When Pd3HfSe5 (R3) is calculated with DFT (PBEsol), the density ρ is 8.696 g/cm^3, the average nearest-neighbor distance is 2.503 angstrom, the cell parameter a is 6.580 angstrom, the unit cell dimension c is 13.63 angstrom and the average of the 3 shortest interatomic distances from the Hf site is 2.606 angstrom.

We ran r2SCAN meta-GGA on Ga3AlSb3As (Cm) and found that its density ρ is 5.117 g/cm^3, its average nearest-neighbor distance is 2.567 angstrom, its cell parameter a is 14.13 angstrom, its unit-cell edge length b is 4.268 angstrom, its unit cell dimension c is 7.392 angstrom and its lattice angle β of the conventional cell is 100.0 degrees.

When the Ti-Mo compound Ti3Mo (Amm2) is calculated with r2SCAN meta-GGA, the density ρ is 5.974 g/cm^3, the average nearest-neighbor distance is 2.646 angstrom, the cell parameter a is 8.750 angstrom, the unit-cell edge length b is 3.109 angstrom, the unit cell dimension c is 4.896 angstrom and the average of the 14 shortest interatomic distances from the Mo site is 2.923 angstrom.

When TaCuCo4 (F-43m) is calculated with r2SCAN meta-GGA, the density ρ is 11.02 g/cm^3, the average nearest-neighbor distance is 2.472 angstrom, the cell parameter a is 6.615 angstrom and the average of the 16 shortest interatomic distances from the Cu site is 2.773 angstrom.

We ran r2SCAN meta-GGA on BaGa2S2Se2 (Cccm) and found that its density ρ is 4.255 g/cm^3, its average nearest-neighbor distance is 2.469 angstrom, its cell parameter a is 6.179 angstrom, its unit-cell edge length b is 11.28 angstrom, its unit cell dimension c is 11.17 angstrom and its average of the 4 shortest interatomic distances from the Ga site is 2.360 angstrom.

When the lithium gallium telluride LiGaTe2 (I4/mcm) is calculated with HSE06 hybrid DFT, the density ρ is 5.154 g/cm^3, the average nearest-neighbor distance is 2.823 angstrom, the cell parameter a is 7.970 angstrom, the unit cell dimension c is 6.733 angstrom and the average of the 10 shortest interatomic distances from the Li site is 3.373 angstrom.

We ran r²SCAN+D3(BJ) on GeSeS (P2/m) and found that its density ρ is 4.760 g/cm^3, its average nearest-neighbor distance is 2.458 angstrom, its cell parameter a is 6.039 angstrom, its unit-cell edge length b is 3.506 angstrom, its unit cell dimension c is 6.052 angstrom and its lattice angle β of the conventional cell is 90.69 degrees. In experiments on GeSeS (β), the density is 3.6 g/cm³ (after shock compression).

We ran r2SCAN meta-GGA on the hafnium zirconium carbide Hf3Zr3C (P1) and found that its density ρ is 9.408 g/cm^3, its average nearest-neighbor distance is 2.267 angstrom, its cell parameter a is 5.232 angstrom, its unit-cell edge length b is 5.623 angstrom, its unit cell dimension c is 5.657 angstrom and its mean nearest-neighbour (NN) separation for hafnium is 2.252 angstrom.

We ran r2SCAN meta-GGA on KNaLiVTe4 (I-4) and found that its density ρ is 3.783 g/cm^3, its average nearest-neighbor distance is 2.774 angstrom, its cell parameter a is 7.800 angstrom, its unit cell dimension c is 9.097 angstrom and its average of the 3 shortest interatomic distances from the Te site is 2.817 angstrom.

We ran r2SCAN meta-GGA on cubic BAs (biaxially strained by -1% in the (110) plane) and found that its density ρ is 5.283 g/cm^3, its average nearest-neighbor distance is 2.055 angstrom, its shortest As–X distance (X in the first shell) is 2.055 angstrom, its d_max from As to its first coordination shell is 2.067 angstrom and its relative change in the (110) interplanar spacing is 0.286 %. In the lab, unstrained BAs (F-43m) shows a density of 5.22 g/cm³.

When the zirconium molybdenum nitride ZrMoN2 (P312) is calculated with r2SCAN meta-GGA, the density ρ is 8.053 g/cm^3, the average nearest-neighbor distance is 2.222 angstrom, the cell parameter a is 5.146 angstrom, the unit cell dimension c is 5.804 angstrom and the average of the 6 shortest interatomic distances from the Zr site is 2.273 angstrom.

We ran r2SCAN meta-GGA on La2Pd4PtAu3Ag2 (Pm) and found that its density ρ is 12.31 g/cm^3, its average nearest-neighbor distance is 2.855 angstrom, its cell parameter a is 5.455 angstrom, its unit-cell edge length b is 5.485 angstrom, its unit cell dimension c is 7.690 angstrom and its lattice angle β of the conventional cell is 90.26 degrees.

We ran r2SCAN meta-GGA on the La-Au-Al compound La2AuAl7 (P-4m2) and found that its density ρ is 5.263 g/cm^3, its average nearest-neighbor distance is 2.741 angstrom, its cell parameter a is 4.355 angstrom, its unit cell dimension c is 11.04 angstrom and its average of the 16 shortest interatomic distances from the La site is 3.425 angstrom.

When the Pt-Cu-Sn compound PtCu2Sn2 (P-6m2) is calculated with r2SCAN meta-GGA, the density ρ is 10.15 g/cm^3, the average nearest-neighbor distance is 2.561 angstrom, the cell parameter a is 4.462 angstrom, the unit cell dimension c is 5.308 angstrom and the average of the 11 shortest interatomic distances from the Pt site is 2.786 angstrom.

When In2Ga2SeS2Te (Cm) is calculated with r²SCAN+D3(BJ), the density ρ is 4.939 g/cm^3, the average nearest-neighbor distance is 2.456 angstrom, the cell parameter a is 16.51 angstrom, the unit-cell edge length b is 3.897 angstrom, the unit cell dimension c is 6.741 angstrom and the lattice angle β of the conventional cell is 97.23 degrees.

When Ba2Mg2P2O (I4/mmm) is calculated with r2SCAN meta-GGA, the density ρ is 4.239 g/cm^3, the average nearest-neighbor distance is 2.522 angstrom, the cell parameter a is 4.336 angstrom, the unit cell dimension c is 16.72 angstrom and the average of the 2 shortest interatomic distances from the Mg site is 2.168 angstrom.

We ran HSE06 hybrid DFT on the rubidium potassium sulfide RbKS (P4/nmm) and found that its density ρ is 2.545 g/cm^3, its average nearest-neighbor distance is 3.177 angstrom, its cell parameter a is 5.008 angstrom, its unit cell dimension c is 8.150 angstrom and its average of the 4 shortest interatomic distances from the K site is 3.144 angstrom.

When Y2GeC (R-3m) is calculated with r2SCAN meta-GGA, the density ρ is 5.238 g/cm^3, the average nearest-neighbor distance is 2.646 angstrom, the cell parameter a is 3.601 angstrom, the unit cell dimension c is 22.23 angstrom and the average of the 12 shortest interatomic distances from the Ge site is 3.368 angstrom.

We ran rVV10 on ordered CrSe0.25S1.75 (Cm) and found that its density ρ is 4.120 g/cm^3, its average nearest-neighbor distance is 2.323 angstrom, its cell parameter a is 25.30 angstrom, its unit-cell edge length b is 3.103 angstrom, its unit cell dimension c is 5.373 angstrom and its lattice angle β of the conventional cell is 102.2 degrees.

When BaTl2Te4 (P4/nbm) is calculated with r2SCAN meta-GGA, the density ρ is 6.374 g/cm^3, the average nearest-neighbor distance is 2.998 angstrom, the cell parameter a is 8.693 angstrom, the unit cell dimension c is 7.285 angstrom and the average of the 4 shortest interatomic distances from the Tl site is 2.898 angstrom.

When Ga2TeSSe (Cc) is calculated with HSE06 hybrid DFT, the density ρ is 4.275 g/cm^3, the average nearest-neighbor distance is 2.392 angstrom, the cell parameter a is 10.41 angstrom, the unit-cell edge length b is 9.928 angstrom, the unit cell dimension c is 7.298 angstrom and the lattice angle β of the conventional cell is 128.9 degrees.

When the cesium rubidium lithium chloride CsRbLi2Cl4 (Amm2) is calculated with HSE06 hybrid DFT, the density ρ is 2.708 g/cm^3, the average nearest-neighbor distance is 2.639 angstrom, the cell parameter a is 7.355 angstrom, the unit-cell edge length b is 4.197 angstrom, the unit cell dimension c is 14.86 angstrom and the mean interatomic distance between chlorine and its 2 nearest neighbouring atoms is 2.395 angstrom.

We ran r2SCAN meta-GGA on the Cu-Ag compound CuAg (P6/mmm) and found that its density ρ is 8.623 g/cm^3, its average nearest-neighbor distance is 2.583 angstrom, its cell parameter a is 5.104 angstrom, its unit cell dimension c is 4.390 angstrom and its mean first-shell distance at the Ag site is 2.696 angstrom. Measurements on CuAg (amorphous) find a density of 9.75 g/cm³ (metallic glass).

When Nb2W3Cr4 (P-3m1) is calculated with r2SCAN meta-GGA, the density ρ is 12.14 g/cm^3, the average nearest-neighbor distance is 2.607 angstrom, the cell parameter a is 4.317 angstrom, the unit cell dimension c is 8.015 angstrom and the average of the 8 shortest interatomic distances from the Cr site is 2.639 angstrom.

We ran r2SCAN meta-GGA on BaSrCaAs2 (Cmc21) and found that its density ρ is 4.076 g/cm^3, its average nearest-neighbor distance is 3.033 angstrom, its cell parameter a is 4.729 angstrom, its unit-cell edge length b is 18.36 angstrom, its unit cell dimension c is 7.787 angstrom and its average of the 4 shortest interatomic distances from the Ca site is 2.910 angstrom.

We ran r2SCAN meta-GGA on RuPtGeSi (Pmc21) and found that its density ρ is 11.12 g/cm^3, its average nearest-neighbor distance is 2.432 angstrom, its cell parameter a is 3.220 angstrom, its unit-cell edge length b is 6.449 angstrom, its unit cell dimension c is 5.709 angstrom and its average of the 10 shortest interatomic distances from the Ru site is 2.669 angstrom.

When Mg2ScPt3 (P4/mmm) is calculated with r2SCAN meta-GGA, the density ρ is 11.55 g/cm^3, the average nearest-neighbor distance is 2.764 angstrom, the cell parameter a is 3.307 angstrom, the unit cell dimension c is 8.924 angstrom and the average of the 14 shortest interatomic distances from the Pt site is 2.954 angstrom.

We ran DFT (PBEsol) on the rubidium cobalt phosphide RbCo2P2 (I4/mmm) and found that its density ρ is 4.904 g/cm^3, its average nearest-neighbor distance is 2.417 angstrom, its cell parameter a is 3.627 angstrom, its unit cell dimension c is 13.65 angstrom and its average of the 20 shortest interatomic distances from the Rb site is 3.627 angstrom.

When Lu6TeS12 (R-3) is calculated with DFT (PBEsol), the density ρ is 6.202 g/cm^3, the average nearest-neighbor distance is 2.598 angstrom, the cell parameter a is 11.49 angstrom, the unit cell dimension c is 10.97 angstrom and the average of the 7 shortest interatomic distances from the Lu site is 2.728 angstrom.

When the calcium lanthanum platinum oxide CaLa2PtO (P4/mmm) is calculated with r2SCAN meta-GGA, the density ρ is 7.660 g/cm^3, the average nearest-neighbor distance is 2.584 angstrom, the cell parameter a is 5.056 angstrom, the unit cell dimension c is 4.487 angstrom and the average of the 12 shortest interatomic distances from the Pt site is 3.445 angstrom.

We ran HSE06 hybrid DFT on BaAg2Se2 (I4/mmm) and found that its density ρ is 6.746 g/cm^3, its average nearest-neighbor distance is 2.910 angstrom, its cell parameter a is 4.218 angstrom, its unit cell dimension c is 14.14 angstrom and its average of the 4 shortest interatomic distances from the Ag site is 2.775 angstrom.

We ran r2SCAN meta-GGA on ZrNb3C2P2 (P3m1) and found that its density ρ is 6.703 g/cm^3, its average nearest-neighbor distance is 2.333 angstrom, its cell parameter a is 3.335 angstrom, its unit cell dimension c is 11.73 angstrom and its average of the 3 shortest interatomic distances from the Zr site is 2.304 angstrom.